First-principles data

formula & symmetry & method & result \\
\hline
HfZrAu₂Ga₂ & P6̄m2, hexagonal & r2SCAN & bare conduction-electron plasma energy Ep 2.24 eV; smallest principal Drude plasma energy ħω_p 1.90 eV; lowest bulk plasmon energy 14.05 eV; solar absorptance of an opaque sample 48 %; daylight transmittance of a 10 nm film 17 %; energy width ΔE of the hyperbolic window 0.00 eV \\
Zn₅Ga₂ & Ibam, orthorhombic & r2SCAN & bare conduction-electron plasma energy Ep 7.69 eV; smallest principal Drude plasma energy ħω_p 7.13 eV; lowest bulk plasmon energy 12.72 eV; quasi-static Q_LSPR (−ε1/ε2) at 633 nm 1.5; solar absorptance of an opaque sample 15 %; daylight transmittance of a 10 nm film 10 % \\